Calculations on Sn-doped monoclinic HfO2 (P21/c) with 18.8% of cation sites substituted (fully relaxed, single Hf26Sn6O64 SQS) with r²SCAN+rVV10 yield a mean Sn charge state from Bader partitioning, positive for electron loss of 2.61 e, a mean Hf charge state from Bader partitioning, positive for electron loss of 2.73 e and a mean O charge state from Bader partitioning, positive for electron loss of -1.35 e.
With r²SCAN+rVV10, we obtain for Sn-doped monoclinic ZrO2 (P21/c) with 18.8% of cation sites substituted (fully relaxed, single Zr26Sn6O64 SQS) a mean Sn charge state from Bader partitioning, positive for electron loss of 2.60 e, a mean Zr charge state from Bader partitioning, positive for electron loss of 2.69 e and a mean O charge state from Bader partitioning, positive for electron loss of -1.34 e.
With r²SCAN+rVV10, we obtain for Sn-doped Pbcn ZrO2 (25 cat.% Sn) (fully relaxed, single Zr24Sn8O64 SQS) a mean Sn charge state from Bader partitioning, positive for electron loss of 2.61 e, a mean Zr charge state from Bader partitioning, positive for electron loss of 2.70 e and a mean O charge state from Bader partitioning, positive for electron loss of -1.34 e.
Calculations on amorphous Sn–Zn mixed oxide, Sn:Zn = 1:1 in at.% with DFT-r2SCAN (remark: a learned potential made the glass; not checked against measurements) yield a mean Bader partial charge of tin of 2.54 e, a mean Bader partial charge of zinc of 1.33 e and a mean Bader partial charge of oxygen of -1.29 e.